{"formula": "MgAgSeSO6", "sg": "Cm, no. 8", "xc": "SevenNet-l3i5 (machine-learned potential)", "formation energy [eV per atom]": -1.18}